Compound	Symmetry	Method	Result
zinc-blende Si0.5Ge0.5	-	PBE	maximum zone-centre phonon frequency ω_max of the modelled cell 400.9 cm⁻¹; enthalpy of mixing ΔH_mix with respect to pure Fd-3m silicon and Fd-3m germanium 32.37 meV per atom
rock-salt InN	Fm-3m	PBE	maximum zone-centre phonon frequency ω_max of the modelled cell 454.5 cm⁻¹
BaPbTi2O6 (barium lead titanium oxide)	I4mm	PBE	maximum zone-centre phonon frequency ω_max of the modelled cell 786.8 cm⁻¹
La3YAl4O12 (lanthanum yttrium aluminum oxide)	Im-3m	r²SCAN	maximum zone-centre phonon frequency ω_max of the modelled cell 765.1 cm⁻¹